Computed values

Compound; Space group; Theory; Result
BaCaLaH7; P3m1, #156; DFT (r2SCAN); "D_calc 3.73 g/cc; energy relative to competing phases 40 meV/atom; cohesion energy 3.07 eV per atom"
Mo2ReAlSi5; I4mm, #107; DFT (r2SCAN); "D_calc 7.51 g/cc; energy relative to competing phases 12 meV/atom; cohesion energy 5.56 eV per atom; density of states at the Fermi level 0.06 per eV per atom"